{"formula": "In4SeS3", "sg": "Pm", "xc": "HSE", "calculated direct band gap [eV]": 2.28}
{"formula": "Cu2HgZnBr6", "sg": "C2", "xc": "r2SCAN+rVV10", "calculated direct band gap [eV]": 0.78}
{"formula": "SiS2", "sg": "I4_1/acd", "xc": "HSE", "calculated direct band gap [eV]": 3.50}
{"formula": "HfSnSe4", "sg": "P-3m1", "xc": "HSE06+D3", "calculated direct band gap [eV]": 1.70, "ρ_calc [g/cm3]": 7.01}
{"formula": "BeAl2C2", "sg": "P63/mmc", "xc": "r²SCAN", "calculated direct band gap [eV]": 1.82}
{"formula": "TlInGaI3", "sg": "P2_1/m", "xc": "HSE", "calculated direct band gap [eV]": 2.17}
{"formula": "Li5Au3Ti4O12", "sg": "C2/m", "xc": "HSE", "calculated direct band gap [eV]": 1.94, "ρ_calc [g/cm3]": 6.65}
{"formula": "Cu2GaBSe4", "sg": "I-4", "xc": "HSE", "calculated direct band gap [eV]": 2.11, "calculated E_g (with SOC) [eV]": 2.04}
{"formula": "LaPtTaO6", "sg": "P312", "xc": "HSE", "calculated direct band gap [eV]": 4.03}
{"formula": "SiTeS", "sg": "P2_1/c", "xc": "HSE", "calculated direct band gap [eV]": 2.59}
{"formula": "Ba2LaLuGa2O8", "sg": "P2_1", "xc": "HSE", "calculated direct band gap [eV]": 5.26, "calculated E_g (with SOC) [eV]": 5.20}
{"formula": "Li2BaGa2O2N2", "sg": "P4_2/m", "xc": "HSE", "calculated direct band gap [eV]": 3.88}